The (110) surface of EuAl3(BO3)4 (#5) (terminated by O over O and Al, from the bulk band edges) was studied in r²SCAN, where its IP equals 7.38 eV. Within HSE, the (110) surface of Cd2SnGeP4 (#82) (terminated by CdGeP2 over P, from the bulk band edges) is found to have an IP of 5.66 eV. Within r²SCAN, the (11-2) surface of CaCr(PO4)2 (C2/m) (ending in O over O, from the bulk band edges) is found to have an IP of 7.62 eV. Within HSE, the (001) surface of MgCl2·H2O (#62) (terminated by H over O, from the bulk band edges) is found to have an IP of 7.60 eV. The (001) surface of AgHg2InS4 (#121) (terminated by a half-occupied layer of Hg over 2 S, from the bulk band edges) was studied in r2SCAN+rVV10, where its IP equals 5.51 eV. Within r2SCAN+U, the (110) surface of ZnFeAlO4 (#74) (terminated by a half-occupied layer of Zn over FeAlO4, from the bulk band edges) is found to have an IP of 5.77 eV. Within r²SCAN, the (110) surface of cubic Y2O3 (terminated by YO3 over 2 Y, 3 O, Y, YO2, O, 2 Y, O, YO2, Y, 3 O, 2 Y, YO3 and YO2, from the bulk band edges) is found to have an IP of 5.13 eV. The (111) surface of α-Be3N2 (terminated by 3 Be over 3 Be and 6 Be, from the bulk band edges) was studied in HSE, where its IP equals 5.17 eV. Within r2SCAN+U, the (10-1) surface of Ca2ScWO6 (#14) (terminated by O over O and O, from the bulk band edges) is found to have an IP of 3.71 eV. The (110) surface of K3Ta2AsS11 (#9) (terminated by 2 S over K, from the bulk band edges) was studied in HSE, where its IP equals 6.26 eV. The (100) surface of SrPt2S4 (P21/m) (ending in Sr over 2 S, from the bulk band edges) was studied in HSE, where its IP equals 5.51 eV. Within HSE, the (110) surface of Cs3AlO3 (#14) (terminated by Cs (out of CsO) over O, Cs (out of CsO), O, Cs, Al and 2 O, from the bulk band edges) is found to have an IP of 2.88 eV. Within r²SCAN, the (101) surface of Ga2GeSe (#122) (terminated by a half-occupied layer of Ga over Se, from the bulk band edges) is found to have an IP of 5.06 eV. The (110) surface of Pb4ZrTi3O12 (I4mm) (ending in half a plane of O over Pb2ZrTiO2, from the bulk band edges) was studied in r²SCAN, where its IP equals 5.43 eV. Within r2SCAN+rVV10, the (010) surface of BaZnGeSe4 (#40) (terminated by a half-occupied layer of Ba over Se, from the bulk band edges) is found to have an IP of 4.20 eV. The (0001) surface of MoSeS (#164) (terminated by S over Mo, from the bulk band edges) was studied in r2SCAN+rVV10, where its IP equals 5.55 eV.